When HiPr-amd adsorbed on Al-terminated NiAl(100) (HiPr-amd: N,N'-diisopropylacetamidine) is calculated with rev-vdW-DF2, the minimum adsorbate–surface C–Al distance is 2.15 Å, the minimum adsorbate–surface N–Al distance is 1.99 Å, the maximum C–C bond distance in the adsorbate is 1.53 Å and the longest intra-adsorbate C-N bond length is 1.56 Å. We ran rev-vdW-DF2 on CH3CH2C adsorbed on Al-terminated D023-ZrAl3(110) and found that its minimum adsorbate–surface C–Al distance is 1.92 Å, its minimum adsorbate–surface C–Zr distance is 2.53 Å, its maximum C–C bond distance in the adsorbate is 1.55 Å and its longest intra-adsorbate C-H bond length is 1.11 Å. When cyclo[CH2CH2CH2CHCH]/η2-CuAl(001), Al/Cu termination, axes b < c < a is calculated with rev-vdW-DF2, the minimum adsorbate–surface C–Al distance is 2.02 Å and the maximum C–C bond distance in the adsorbate is 1.57 Å. We ran rev-vdW-DF2 on CH3CHNCH3 adsorbed on the Al-terminated Ni2Al3(10-11) surface and found that its minimum adsorbate–surface C–Al distance is 2.09 Å, its minimum adsorbate–surface N–Al distance is 1.98 Å, its intra-adsorbate C–C bond length is 1.53 Å and its longest intra-adsorbate C-N bond length is 1.51 Å.